Calculations on the reaction [C6H6N]* + ZrCl4 → Cl* + [C6H6N]ZrCl3* at a full inhibitor layer of aniline (bound by aniline → C6H6N* + ½ H2; 2.7 per nm²) on W(110) (clean surface) (1.48 nm² cell, gas at 10 Pa) with transition-state theory on rev-vdW-DF2//r²SCAN+rVV10 (remark: not checked against measurements; from a constrained structure, not a true saddle; the product can fall back, so it assumes a further step that takes 1 s; with estimated vibrations) yield a lg(r$_{net}$ / s⁻¹) per site, competing pathways excluded, T = 150 °C of -2.2, a lg(r$_{net}$ / s⁻¹) per site, competing pathways excluded, T = 250 °C of -4.4 and a lg(r$_{net}$ / s⁻¹) per site, competing pathways excluded, T = 350 °C of -5.9.
With transition-state theory on HSE06-D3(BJ)//r²SCAN+rVV10, we obtain for the reaction O-H* + HfCp(OMe)3 → O-Hf(C5H5)(OMe)2* + MeOH (HfCp(OMe)3 = (cyclopentadienyl)trimethoxohafnium) at a full inhibitor layer of butanethiol (bound by BuSH + OH* → C4H9S* + H2O; 3.3 per nm²) on amorphous HfO$_2$ with 6.7 OH/nm² (1.19 nm² cell, gas at 10 Pa) (remark: not checked against measurements; a surface atom is drawn up, over an unknown barrier; an unconfirmed saddle; one patch of a glass that a learned potential made; with estimated vibrations) a lg(r$_{net}$ / s⁻¹) per site, competing pathways excluded, T = 150 °C of -10.7, a lg(r$_{net}$ / s⁻¹) per site, competing pathways excluded, T = 250 °C of -10.0 and a lg(r$_{net}$ / s⁻¹) per site, competing pathways excluded, T = 350 °C of -9.5.
With transition-state theory on rev-vdW-DF2//r²SCAN+rVV10, we obtain for the reaction MoO2(acac)2 → C10H13MoO6* + H* (by C-H scission, on the surface's metal atoms; MoO2(acac)2 = bis(acetylacetonato)dioxomolybdenum) on clean TiN(100) surface (1.78 nm² cell, gas at 10 Pa) (remark: this method missed its lab check on sticking probabilities; crowded by its periodic images; the adsorbed molecule has a nearly broken bond; with estimated vibrations) an Arrhenius activation energy E$_a$ with the adsorbed state as initial state, T = 250 °C of 1.09 eV and a log10 of the forward rate constant from the adsorbed state (s⁻¹) at 250 °C of 1.7.
With r²SCAN+rVV10, we obtain for bis(cyclopentadienyl)dimethylhafnium adsorbed on a full inhibitor layer of acetylacetone (enol) (bound by Hacac → C5H7O2* + ½ H2; 2.7 per nm²) on Cu(111) (clean surface) (1.48 nm² cell) (remark: not checked against measurements) a molecular adsorption energy (negative if bound) of -0.64 eV.
Calculations on the reaction Mo(CO)6 → Mo(CO)5* + CO on α-cristobalite SiO2(101) with 4.9 single silanols per nm² (1.63 nm² cell, gas at 10 Pa) with transition-state theory on optB88-vdW//r²SCAN+rVV10 (remark: r2SCAN+rVV10 missed its lab check on sticking probabilities) yield a lg(r$_{net}$ / s⁻¹) per site, competing pathways excluded, T = 150 °C of -8.0, a lg(r$_{net}$ / s⁻¹) per site, competing pathways excluded, T = 250 °C of -6.4, a lg(r$_{net}$ / s⁻¹) per site, competing pathways excluded, T = 350 °C of -5.3 and a lg(r$_{net}$ / s⁻¹) per site, competing pathways excluded, T = 450 °C of -4.5.
With r²SCAN+rVV10, we obtain for (cyclopentadienyl)tris(dimethylamido)hafnium adsorbed on uncovered cubic TaN(100) in a distorted form (1.54 nm² cell) (remark: a structure isn't fully relaxed; includes a rearrangement of the surface; the ideal slab's distortion is peculiar to this cell) a shortest distance from the molecule's Hf to the surface's N of 2.05 Å, a shortest distance from the molecule's N to the surface's Ta of 2.21 Å, a largest Hf-N bond stretch on adsorption of 18 % and a q$_{Bader}$ of the adsorbed molecule of -0.31 e.
With transition-state theory on r²SCAN+rVV10, we obtain for the reaction C3H8N* + H2O → NMe3 + OH* at a full inhibitor layer of trimethylamine (bound by NMe3 → C3H8N* + ½ H2; 3.2 per nm²) on Ru(0001) (clean surface) (1.57 nm² cell, gas at 10 Pa) (remark: this method missed its lab check on layers' densities and losses; includes a rearrangement of the surface) an Arrhenius activation energy E$_a$ with the adsorbed state as initial state, T = 250 °C of 0.92 eV, a log10 A (s⁻¹), reaction from the adsorbed state, 250 °C of 11.8 and a log10 of the forward rate constant from the adsorbed state (s⁻¹) at 250 °C of 2.9.
Calculations on the reaction Ru(C5H5)Et(CO)* + H2 → Ru(C5H5)Et(CO)(H2) (which leaves the surface, with the co-reactant's H-H bond parted) on AlN(0001), with NH2 on three in four of the top Al atoms and NH3 on the rest, carrying the product of RuCpEt(CO)2 → Ru(C5H5)Et(CO)* + CO (1.00 nm² cell, gas at 10 Pa) with transition-state theory on ωB97M-V//r²SCAN+rVV10 (remark: not checked against measurements; the polar slab has an unscreened field; the precursor's own reaction is doubtful) yield a lg(r$_{net}$ / s⁻¹) per site, competing pathways excluded, T = 150 °C of -2.6, a lg(r$_{net}$ / s⁻¹) per site, competing pathways excluded, T = 250 °C of -1.2, a lg(r$_{net}$ / s⁻¹) per site, competing pathways excluded, T = 350 °C of -0.2 and a lg(r$_{net}$ / s⁻¹) per site, competing pathways excluded, T = 450 °C of 0.6.
With rev-vdW-DF2//r²SCAN+rVV10, we obtain for the reaction CCTBA → Co2(CO)5(C6H10)* + CO (CCTBA = dicobalt hexacarbonyl tert-butylacetylene) on a-Si$_3$N$_4$ with an areal density of 4.3 per nm² for NH$_2$ and 4.3 per nm² for NH (1.16 nm² cell) (remark: r2SCAN+rVV10 missed its lab check on barriers; a lower, reacted state exists; its edge-sharing tetrahedra may be unusually reactive; one patch of a glass that a learned potential made; the adsorbed and transition states count from slightly different forms of the surface; the reference surface relaxed to a lower form; the slab has a lower form) an activation energy from the adsorbed state of 1.37 eV.
With transition-state theory on optB88-vdW//r²SCAN+rVV10, we obtain for H2O adsorbed on a full inhibitor layer of bis(dimethylamino)dimethylsilane (bound by SiMe2(NMe2)2 + H* → SiC4H12N* + C2H7N; 2.0 per nm²) on amorphous MoO$_3$ with an OH density of 4.1 nm⁻², as a model of native Mo oxide (1.46 nm² cell, gas at 10 Pa) (remark: r2SCAN+rVV10 missed its lab check on layers' densities and losses; one patch of a glass that a learned potential made) a log10 θ$_{eq}$ of the intact molecule at 250 °C, neglecting reactions of -4.8.